{"compound": "HfO2 in the tetragonal P42/nmc phase", "system": "under no external stress", "method": "PBEsol", "shortest edge of the pseudocubic cell [Å]": 5.045, "middle edge of the pseudocubic cell [Å]": 5.045, "longest edge of the pseudocubic cell [Å]": 5.168}
{"compound": "scission of SiH3CH2CHCH2* into SiH2CH2CHCH2* and H* on the (011) face of IrSi terminated by Si (axes b < a < c)", "method": "harmonic transition-state theory on optB88-vdW//rev-vdW-DF2", "remark": "the same calculation in rev-vdW-DF2 missed its lab check on barriers; it probably has a faster way to split", "log10 of the backward rate constant in s⁻¹ (300 °C, per site at unit coverages)": -1.3, "log10 of the reaction probability per collision from the gas (300 °C)": -0.3}
{"compound": "gas-phase reaction Y(iPr)3 → YH(iPr)2 + propene", "method": "ωB97M-V//PBE0-D3(BJ)", "remark": "not checked against measurements; the saddle lies below the separated products", "activation enthalpy at 298 K (one step) [kJ/mol]": 57.2, "Gibbs energy of activation at 298 K and 1 bar (one step) [kJ/mol]": 63, "Gibbs energy of activation at 500 K and 1 bar (one step) [kJ/mol]": 66, "Gibbs energy of activation at 700 K and 1 bar (one step) [kJ/mol]": 68}
{"compound": "single-layer GeS with the SnS-type structure", "system": "at +2% strain along the armchair axis with the other axis held, in a form with no polar shift, on the polar form's lattice", "method": "PBEsol", "remark": "not checked against measurements", "energy relative to the polar form [meV per 4-atom cell]": 149.50}
{"compound": "WCl5 on unpassivated amorphous InGaZnO4", "system": "non-dissociative adsorption, θ = 0.86 nm⁻²", "method": "rev-vdW-DF2//r2SCAN+rVV10", "remark": "not checked against measurements; partly dissociated, with a bond stretched by over 18%; one small patch, and a learned potential made the glass; a bond of the surface opens", "adsorption energy (negative if bound) [eV]": -3.40}
{"compound": "hydroxylated wurtzite ZnO(0001) (5.6 bridging OH/nm²)", "system": "C atom (in C2H5S; bonded to 3 H and C) of reacted EtSH (split into C2H5S (on Zn) and H (on O)), surface concentration Γ = 0.92 nm⁻²", "method": "HSE06 ΔSCF on r2SCAN+rVV10 geometries", "remark": "its lab check passed, but had no case like this; the slab has an unscreened polarization field; the slab's own field lowers the top's lines by roughly 0.2 eV against the substrate's; other products may be lower", "core-level C 1s binding energy (from the vacuum level of the adsorbate-free surface, calibrated to one measured line) [eV]": 288.59}
{"compound": "otherwise H-saturated Si(110)", "system": "reaction SiH4(g) → SiH3* + H* (dissociative adsorption; SiH3 goes to the Ge atom and H to the Si atom) at two bonded surface atoms (bare Si and bare Ge), lateral cell area of 1.25 nm²", "method": "HSE06-D3(BJ)//r2SCAN+rVV10", "remark": "not checked against measurements", "adsorption energy before reaction (negative if bound) [eV]": -0.46, "reaction energy (from the separated reactants to the product) [eV]": -2.16}
{"compound": "rupture of the Si–N bond of Si(OH)3-N(SiH3)2 (a molecular model of silicon nitride) by a water molecule aided by the H2PO4⁻ anion under aqueous conditions", "system": "associative attack at 1 molar etchant, with 3 more water molecules included explicitly", "method": "ωB97M-V/C-PCM//B3LYP-D4", "remark": "this method missed its lab check; ωB97M-V's Si-N barriers are far below those from measured etch rates", "Gibbs energy barrier at 25 °C (largest rise from the reactants or any minimum reached first) [kJ/mol]": 85.2, "log10 of the Eyring rate per bond in s⁻¹ (25 °C, 1 mol/L of etchant)": -2.1}
{"compound": "amorphous InGaZnO_x (In/Ga/Zn molar ratio 3/1/2)", "system": "In atom (with a share of the trapped electrons; neighbours O at 2.10, 2.12, 2.29 and 2.55 Å; nearest metal In at 2.84 Å; 2.72 Å from the defect) at interstitial H (charge -1; as a hydroxyl; nearest metals Ga at 2.4 Å, In at 2.6 Å, Zn at 2.7 Å, In at 2.7 Å and In at 2.9 Å)", "method": "HSE06 on r2SCAN geometries", "remark": "such values missed their lab check, which had only other elements; a learned potential made the glass; metals trap two of the electrons, and in HSE06 such forms are almost never as stable as charge +1; includes a lasting rearrangement of the glass", "quadrupole coupling C_Q of ¹¹⁵In [MHz]": 331, "field-gradient asymmetry η": 0.66}
{"compound": "180° domain wall parallel to (10-10) in Al0.796B0.204N (wurtzite, P6_3mc)", "system": "inversion boundary IDB* with zigzag structure, one sample of random alloy disorder on 216 sites", "method": "r2SCAN+rVV10", "lattice constant a (of a single domain) [Å]": 3.002, "lattice constant c (of a single domain) [Å]": 4.809}
{"compound": "Mo(110) with 0.9 Cl per nm² on its terrace", "system": "etch step *Mo + *Cl → MoCl(g) (the Mo is an adatom, and takes Cl from the terrace), 1.12 nm² cell", "method": "rev-vdW-DF2//r2SCAN+rVV10", "remark": "not checked against measurements; a higher saddle may lie on the way", "activation barrier [eV]": 0.58, "reverse barrier (from the adsorbed products) [eV]": 0.06}
{"compound": "clean TiN(100) surface", "system": "reaction Mo(NtBu)2(NMe2)2 → C12H29MoN4* + H* (by C-H scission, with the H going to the surface's N; Mo(NtBu)2(NMe2)2 = bis(tert-butylimido)bis(dimethylamido)molybdenum), slab cell with a surface area of 1.78 nm²", "method": "RPBE//r2SCAN+rVV10", "remark": "not checked against measurements; other bonds change too; the product is barely a minimum", "reaction energy (from the separated reactants to the adsorbed products) [eV]": 2.34}
{"compound": "Se-doped InGaZnO4 (R3m, 6.25% of O sites substituted, 3.1×10²¹ cm⁻³)", "system": "crystal with Ga and Zn in separate layers, periodic array of neutral dopants, site beside 1 Ga and 3 Zn, at the undoped r2SCAN lattice, site symmetry 3m, no spin-orbit coupling", "method": "HSE06 on r2SCAN geometries", "remark": "not checked against measurements; another form is close in energy, and other methods may prefer it", "shift of the conduction band edge on doping (aligned at the host's cores) [eV]": 0.118, "spectral weight kept by the conduction band edge [%]": 92, "share of the conduction band edge on Se [%]": 2.6}
{"compound": "single Mo atom on freestanding pristine monolayer 1T-TiS2", "system": "in its adsorbed configuration", "method": "r2SCAN+rVV10", "remark": "this method missed its lab check", "distance from the sheet's mid-plane [Å]": 2.12}
{"compound": "dissociative electron attachment to gas-phase V(O)H2 yielding VH2⁻ + O", "method": "r2SCAN-D4//ωB97X-D3(BJ)", "remark": "not checked against measurements", "thermochemical threshold energy at 0 K [eV]": 5.88}
{"compound": "InN", "system": "zinc atom occupying an indium lattice site, defects of charge -1 at 1×10²⁰ cm⁻³, 300 K, single-mode relaxation time approximation, no scattering by free electrons or holes", "method": "r2SCAN + T-matrix and Boltzmann transport", "remark": "this method missed its lab check on dopants that give free carriers; the defect's scattering is probably a little low", "phonon frequency (below which 50% of the heat is carried) [THz]": 2.1, "phonon mean free path (below which 50% of the heat is carried) [nm]": 240}
{"compound": "the reaction Cu(acac)2* → Cu(CH3C(O)CHC(CH2)O)(acac)* + H* on Cu(111)", "system": "acac: acetylacetonate", "method": "harmonic transition-state theory on r2SCAN+rVV10//rev-vdW-DF2", "remark": "the same calculation in rev-vdW-DF2 missed its lab check on barriers", "log10 of the forward rate constant in s⁻¹ (200 °C)": 3.5, "log10 of the forward rate constant in s⁻¹ (300 °C)": 5.0, "log10 of the forward rate constant in s⁻¹ (400 °C)": 6.0, "log10 of the backward rate constant in s⁻¹ (300 °C, per site at unit coverages)": 3.6, "log10 of the reaction probability per collision from the gas (300 °C)": 0.0}
{"compound": "gas-phase reaction WF6 + NH3 → WF5(NH2) + HF", "method": "transition-state theory on ωB97M(2)//PBE0-D3(BJ)", "remark": "not checked against measurements; the barrier from the reactants' complex may be much higher", "log10 of the rate per molecule in s⁻¹ under 100 Pa of the co-reactant (200 °C)": -7.5, "log10 of the rate per molecule in s⁻¹ under 100 Pa of the co-reactant (300 °C)": -5.7, "log10 of the rate per molecule in s⁻¹ under 100 Pa of the co-reactant (400 °C)": -4.4}
{"compound": "amorphous form of Ga2O3", "system": "O atom (neighbours Ga at 1.88 Å (which has 5 O), Ga at 1.91 Å (5 O), Ga at 1.99 Å (5 O)), non-defective cell, melt-quench realization 1, spectrum broadened by 1 eV, photon energies calibrated using the experimental ZnO peak", "method": "LAK with a full core hole on r2SCAN geometries", "remark": "such values missed their lab check; a learned potential made the glass", "onset of the O K-edge absorption (where the cross-section reaches 0.25 Mb) [eV]": 532.50, "centroid of the O K-edge absorption (over 528 to 548 eV) [eV]": 539.20, "peak energy of the O K-edge absorption (1st of 4 peaks) [eV]": 534.1, "peak energy of the O K-edge absorption (2nd of 4 peaks) [eV]": 536.6, "peak energy of the O K-edge absorption (3rd of 4 peaks) [eV]": 540.1, "peak energy of the O K-edge absorption (4th of 4 peaks) [eV]": 546.8}
{"compound": "NMe3 adsorbed on a free monolayer of MoS2", "system": "non-dissociative adsorption, θ = 0.72 nm⁻²", "method": "r2SCAN+rVV10", "remark": "not checked against measurements", "adsorption energy (negative if bound) [eV]": -0.48}
{"compound": "tetragonal MoSi2", "space_group": "#139", "system": "randomly placed P atoms on Si sites, 18% of Si sites, equivalent to 12.2 per 100 total lattice sites", "method": "PBEsol", "density of states at the Fermi level [states/(eV atom)]": 0.25}
{"compound": "amorphous Al2O3 with 7.2 F per nm²", "system": "Xe atom (bonded to 2 F) of intact adsorbed XeF2, coverage 0.90 per nm²", "method": "r2SCAN+rVV10", "remark": "one small patch, and a learned potential made the glass; the surface is metastable, as it has a lower form; at best metastable, as a reacted form is lower", "shortest bond length Xe-F [Å]": 1.93, "longest bond length Xe-F [Å]": 2.17, "height above the adsorbate-free surface's top heavy atom [Å]": 0.9}
{"compound": "gas-phase reaction Se(SiMe3)2 + H2O → Se(SiMe3)(OH) + SiHMe3", "method": "PBE0-D3(BJ)", "remark": "not checked against measurements", "reaction enthalpy at 298 K [kJ/mol]": 198.1, "reaction entropy at 298 K and 1 bar [J/(mol K)]": 38}
{"compound": "gas-phase DI process e⁻ + Co(CO)(NO)(PH3) → 2e⁻ + Co(CO)(PH3)⁺ + NO", "method": "r2SCAN-D4//ωB97X-D3(BJ)", "remark": "not checked against measurements", "thermochemical threshold energy at 0 K [eV]": 8.95}